Calculated properties

r2SCAN on HSE06 geometries predicts that the complex formed by a tin-for-hafnium substitution and a tantalum-for-hafnium substitution in m-HfO2 (charge 0, spin 1/2, about C1 symmetry, nucleus: O with 3 Hf at 2.14 to 2.21 Å and 1 Sn at 2.21 Å, 2.21 Å from the atom with the most spin) (remark: this charge is never the stable one) has a ¹⁷O quadrupolar coupling constant C_Q of -1.49 MHz and a Voronoi atomic spin population ρ of 0.073 electrons.
r2SCAN on HSE06 geometries predicts that the complex formed by a carbon-for-oxygen substitution and a titanium-for-hafnium substitution in HfO4Zr (Pc, #7) (polar orthorhombic phase, Hf and Zr in alternate (001) planes, charge +1, spin 1/2, on the O site with 2 Hf and 1 Zr at a mean 2.11 Å, about C1 symmetry, nucleus: O with 1 C at 1.38 Å, 1 Ti at 1.98 Å and 1 Zr at 2.27 Å, 1.38 Å from the atom with the most spin) (remark: this charge is never the stable one) has a ¹⁷O quadrupolar coupling constant C_Q of -5.86 MHz and a Voronoi atomic spin population ρ of 0.150 electrons.